| Crystal | Symmetry | Case | Method | Remark | Result |
|---|---|---|---|---|---|
| L10 MnPd | - | under biaxial strain of -0.5% in the (001) plane | PET-OMat-S (machine-learned potential) | doubtful: it relaxed to a cell whose proportions differ from the given one's by over 8% | highest zone-center phonon frequency of the computed cell 208.6 1/cm; strain energy 0.065 meV atom⁻¹; ⟨σ∥⟩ (tension positive) -0.139 GPa |
| Nb2Ni | C2/m | - | r2SCAN meta-GGA | doubtful: the cells may differ in a second way, such as a distortion that only some of them made, so their differences needn't come from the stated change | highest zone-center phonon frequency of the computed cell 259.9 1/cm |
| barium antimonate (BaSb2O6) | C2/m | - | r2SCAN meta-GGA | - | highest zone-center phonon frequency of the computed cell 780.0 1/cm |
| CsSnBr3 | R-3c | - | GGA-PBEsol | - | highest zone-center phonon frequency of the computed cell 152.7 1/cm |
| Cd2Ge2PSbAs2 | C2 | - | DFT-LDA | - | highest zone-center phonon frequency of the computed cell 350.8 1/cm |
| HfSeS4 | P-1 | - | rVV10 | - | highest zone-center phonon frequency of the computed cell 325.3 1/cm |
| CaSn2Pb2S5 | Imm2 | - | PET-MAD-S 1.6 (machine-learned potential) | - | highest zone-center phonon frequency of the computed cell 251.3 1/cm |
| Y2GeBr2 | C2/m | - | r2SCAN+D3(BJ) | - | highest zone-center phonon frequency of the computed cell 229.2 1/cm |
| InGaS3 | Cmc21 | - | PET-OMAD-S+D3(BJ) (machine-learned potential) | - | highest zone-center phonon frequency of the computed cell 387.7 1/cm |
| TiSnO4 | Cmmm | - | r2SCAN meta-GGA | - | highest zone-center phonon frequency of the computed cell 785.2 1/cm |
| Cu2InGaSe4 | I-4 | - | GGA-PBEsol | - | highest zone-center phonon frequency of the computed cell 312.1 1/cm; excess enthalpy over a mechanical mixture of I-42m CuInSe2 and I-42m CuGaSe2 -4.387 meV atom⁻¹ |
| LiCu2VSeS3 | Cm | - | GGA-PBEsol | - | highest zone-center phonon frequency of the computed cell 471.0 1/cm; excess enthalpy over a mechanical mixture of P-42m LiCu2VSe4 and P-42m LiCu2VS4 -2.023 meV atom⁻¹; Voigt–Reuss–Hill shear modulus 13.50 GPa; polycrystalline Young's modulus (Hill) 34.84 GPa; Voigt-Reuss-Hill Poisson ratio ν_VRH 0.290; longitudinal acoustic velocity (polycrystalline average) 3.604 km/s |